First-principles data

A fluorine–barium defect pair (F_{i}–Ba_{Hf}) in baddeleyite-type HfO2 (charge 0, spin 1/2, about C1 symmetry, nucleus: O with 1 O at 1.45 Å, 2 Hf at 2.09 to 2.77 Å and 1 Ba at 2.70 Å, part of the defect, 4.78 Å from the atom with the most spin) was studied in HSE06 hybrid DFT (remark: a lower, rearranged state exists), where its ¹⁷O A-tensor eigenvalue of smallest magnitude equals -0.26 MHz, its intermediate-magnitude principal value of the ¹⁷O hyperfine tensor equals -0.36 MHz, its ¹⁷O A-tensor eigenvalue of largest magnitude equals -1.77 MHz and its core spin-polarisation contribution to A_iso(¹⁷O) equals 0.35 MHz. Within ωB97M-V//ωB97X-D3(BJ), the gas-phase dissociative electron attachment e⁻ + Sc(OH)(OEt)2 → Sc(OEt)2 + OH⁻ (remark: not checked against measurements) is found to have a 0 K thermochemical threshold energy of 3.69 eV. The etch step (*Si)2(*SiCl)GeCl + HCl(g) → (*Si)(*SiCl)GeCl2 + *SiH (HCl breaking the Ge-Si back bond) on Si0.5Ge0.5(100)-(2×1), with one Cl on each dimer atom (at the Ge that starts bonded to Cl at 2.16, Si at 2.40, Si at 2.41 and Si at 2.46 Å, whose 2.41 Å bond breaks, 1.22 nm² cell) was studied in RPBE//r²SCAN+rVV10 (remark: r2SCAN+rVV10 missed its lab check on barriers; a lower path may exist; one random arrangement of the alloy), where its E(TS) − E(adsorbed reactants) equals 2.35 eV, its saddle-point energy relative to the separated-reactant asymptote equals 2.42 eV, its E_a (reverse) equals 1.40 eV and its overall reaction barrier, taken as the greatest climb from any state to one after it equals 2.42 eV. A vacancy–silicon defect pair (VAs–SiAs) in zinc-blende GaAs (F-43m, No. 216) (charge +1, spin 1/2, about Cs symmetry, nucleus: Ga with 1 Si at 2.35 Å and 2 As at 2.42 Å, 4.32 Å from the atom with the most spin) was studied in HSE06 hybrid DFT (remark: this charge is never the stable one; the isotropic part lacks core polarization), where its A_iso(⁶⁹Ga) equals 15.0 MHz and its axial hyperfine coupling constant b of ⁶⁹Ga (with A∥ = a + 2b) equals 10.4 MHz. interstitial Co in amorphous SnO2 (charge state +2, averaged over cells) was studied in PBEsol on r²SCAN geometries (remark: not checked against measurements; a learned potential made the glass; an electronic state is unsure; a lower path may be missing), where its barrier for 10 Å migration out of its deepest site equals 2.43 eV. Within rev-vdW-DF2, the band of the skeletal bend at O bonded to Al, C and Ga (mixed with the Al-O stretch of O bonded to Al, C and Ga; one mode per cell) at the reacting site before the step O-AlMe(OiPr)* + H2O → O-Al(OH)(OiPr)* + CH4 (earlier: AlMe2(OiPr) monomer binds at O-H and loses Me as CH4) on amorphous InGaZnO4 with 6.9 OH per nm² (1.2 nm² cell) (remark: not checked against measurements; one small patch, and a learned potential made the glass) is found to have an infrared intensity I_⊥ (per cell, field perpendicular to the surface plane) of 0.0 km/mol. the aqueous cleavage of the Ti-N bond of Ti(NH2)3-NHTi(NH2)3 (a cluster model of a nitrogen-rich nitride of Ti) by HF2⁻ (explicit solvation by 3 further H2O, 1 mol dm⁻³ etchant, mechanism in which the metal first coordinates the new ligand) was studied in ωB97M-V/C-PCM//B3LYP-D4 (remark: this method missed its lab check; rough, as its top isn't a saddle; the metal has fewer neighbors than in many solids, so may react far more easily than its film; the metal may hold too few waters; ωB97M-V's barriers on metals are below measured ones; forms with a further bridge, which can be much lower, were left out), where its log10 of the per-bond transition state theory rate in s⁻¹ at 25 °C in 1 M etchant equals 6.7. an interstitial H atom near the interface of Al0.5Ga0.5N strained in-plane to GaN(0001) (Al0.5Ga0.5N side, 6.3 Å from interface 1, adjacent GaN (0001) with Ga polarity, charge state +1 at a 1 Ga + 1 N site, charge state -1 at a 2 Al + 1 Ga site) was studied in r2SCAN meta-GGA (remark: one site in one model; one charge is only metastable; the H stays a proton, with its electrons on the stack's own atoms; the same calculation in HSE06 missed its lab check), where its (+1/0) charge transition level above the VBM of GaN equals 3.01 eV. Within CCSD(T)//ωB97X-D3(BJ), the gas-phase dissociation GeMe3(SMe) → GeMe3 + SMe (remark: not checked against measurements) is found to have a dissociation energy at 0 K of 3.44 eV. An O atom (bonded to 3 Zr at 2.04 to 2.21 Å; 2.0 Å from the defect's centre; 1.0 Å into the amorphous ZrO2 from the interface) at an O vacancy (charge +1; spin moment 1 μB; 1.8 Å into the amorphous ZrO2 from the interface) in a stack of amorphous Al2O3 with an amorphous ZrO2 overlayer was studied in PBEsol ΔSCF on HSE06 geometries (remark: atoms' shifts narrowly missed their lab check; one small model of the interface; the mean of any spin-split line), where its core-level shift (CLS) of O 1s from its mean binding energy inside the pristine (defect-free) amorphous ZrO2 equals 0.41 eV. C on N's site next to S on N's site in wurtzite AlN (P63mc) (in its lowest form at each charge) was studied in DD-r²SCAN (remark: not checked against measurements), where its minimum principal component of the elastic dipole tensor for q = 0 (positive = expansive) equals 19.7 eV, its median of the three elastic dipole tensor eigenvalues for the defect with charge 0 (positive when the crystal tends to expand) equals 23.2 eV and its elastic dipole tensor, max. principal value (q = 0, > 0 for expansion) equals 23.2 eV. Within r2SCAN meta-GGA, a Ga atom (bonded to 4 O; to 5 O without the defect; 2.21 Å from the defect) at an O vacancy (charge +2; the missing O was bonded to 2 Ga and 1 Zn; nearest metals Ga at 1.9 Å, Ga at 2.2 Å, Zn at 2.5 Å, Ga at 3.4 Å and Ga at 3.5 Å) in a-GaZnO (Ga:Zn = 2:1) (remark: such values missed their lab check; a learned potential made the glass; the sign means little, as η is near 1) is found to have a gallium-71 quadrupolar coupling C_Q of 19.8 MHz and a quadrupolar asymmetry of 0.92. gaseous Si(SiH3)Cl (name: chloro(silyl)silicon) was studied in G0W0@ωB97X-D3(BJ)//ωB97X-D3(BJ) (remark: not checked against measurements), where its E_B of occupied level 8 (numbered from the HOMO, degenerate levels grouped) equals 25.4 eV. An In atom (neighbours O at 2.06, 2.09, 2.11, 2.17 and 2.19 Å; nearest metal Ga at 3.17 Å; 4.07 Å from the defect) at an O vacancy with one H 4.0 Å away (charge 0; as H on metal; the missing O was bonded to 2 In and 2 Zn; the metals nearest to the vacant site are Ga at 1.8 Å, In at 2.0 Å, Zn at 2.1 Å, Zn at 2.8 Å and Zn at 3.3 Å) in amorphous multicomponent oxide with In, Ga and Zn cations in a mole ratio of 1:1:2 was studied in LAK on r²SCAN geometries (remark: a learned potential made the glass; this form is never the stable one in HSE06), where its site-projected s spin magnetisation (PAW sphere) equals 0.002 electrons, its α minus β p-electron population in the atom's PAW sphere equals 0.001 electrons and its d-orbital spin population in the atom's PAW sphere equals 0.000 electrons. Within r2SCAN meta-GGA, an In atom (bonded to 5 O; to 6 O without the defect; 2.52 Å from the defect) at an O vacancy (charge +2; the missing O was bonded to 4 In; nearest metals In at 2.1 Å, In at 2.2 Å, In at 2.5 Å, In at 2.6 Å and Zn at 3.4 Å) in amorphous multicomponent oxide with In, Ga and Zn cations in a mole ratio of 10:1:1 (remark: such values missed their lab check, which had only other elements; a learned potential made the glass; the sign means little, as η is near 1) is found to have a C_Q (e²qQ/h) of ¹¹⁵In of -123 MHz and a quadrupolar asymmetry of 0.96. gaseous SiFClI2 (name: chlorofluorodiiodosilane) was studied in binary-encounter-Bethe (BEB) theory on G0W0 levels//ωB97X-D3(BJ) (remark: not checked against measurements), where its energy of the electron-impact ionisation cross-section maximum equals 64 eV.